Rb2CuAuC4 [Pmmm], at 1.5 GPa | Hartree-Fock+SOC | lowest optical phonon at the zone centre (negative if imaginary): 28.66 cm⁻¹
monoclinic KCsH4N2 [Pm] | PET-OMAD-S (machine-learned potential) | lowest optical phonon at the zone centre (negative if imaginary): -96.56 cm⁻¹
TiSb2Rh9 [P-3m1], on the lattice of TiV2Rh9 | PET-OMAD-S (machine-learned potential) | lowest optical phonon at the zone centre (negative if imaginary): 96.52 cm⁻¹
rhombohedral ZnNa4As2 [R-3m], (0001)-plane biaxial strain: -2.4% | PET-MAD-S 1.6 (machine-learned potential) | lowest optical phonon at the zone centre (negative if imaginary): 38.57 cm⁻¹